Task: estimate the rev-vdW-DF2 result for the band of the Mo-H stretch of MoH bonded to two N and O (one mode per cell) at the reacting site after the step O-Mo(NMe2)3* → O-MoH(NMe2)2* + MeN=CH2 (earlier: Mo(NMe2)4 binds at O-H and loses NMe2 as HNMe2) on (101) surface of α-cristobalite SiO₂ with 4.9 Q³ silanols/nm² (slab model with a cell area of 1.6 nm²) (remark: such values missed their lab check in r2SCAN+rVV10; the product may have lower forms).
Answer: harmonic wavenumber 1767 cm⁻¹

Task: estimate the PBEsol result for the band of the rock of SiH3 bonded to Ge (2 modes per cell) at the reacting site after the step SiH3CH3(g) → SiH3* + CH3* (at the two atoms of one dimer (bare Si and bare Ge)) on Si(001)-2×1 with adsorbed H on all spectator sites (slab model with a cell area of 2.4 nm²) (remark: the product may have lower forms).
Answer: intensity-weighted average harmonic wavenumber 476 cm⁻¹

Q: What does r2SCAN+rVV10 give for the band of the rock of CH3 bonded to three Mo (the higher in wavenumber of 2 such; one mode per cell) at the reacting site after the step InMe3 → InMe2* + Me* on bare Mo(110) (1.1 nm² cell) (remark: such values missed their lab check in r2SCAN+rVV10; the product may have lower forms)?
A: The harmonic wavenumber is 577 cm⁻¹ and the harmonic frequency with H replaced by D is 435 cm⁻¹.

Task: estimate the rev-vdW-DF2 result for the band of the antisymmetric Si-O stretch of O bonded to C and Si (one mode per cell) at the reacting site after the step N-H* + SiPh(OMe)3 → N-SiPh(OMe)2* + MeOH on β-Si3N4(0001) with 6.0 NH2 and 6.0 NH per nm² (1.5 nm² cell) (remark: such values missed their lab check in r2SCAN+rVV10; the product may have lower forms).
Answer: harmonic wavenumber 792 cm⁻¹